First-principles data

Q: What does r2SCAN+rVV10 give for a (110) superlattice of rock-salt MgO and BeO (3 and 1 cation planes in turn, stress-free, space group Pm) (remark: not checked against measurements)?
A: The effective number of nearest neighbors around Be is 3, the maximum Be displacement from the ideal position is 0.91 Å and the maximum O displacement from the ideal position is 0.23 Å.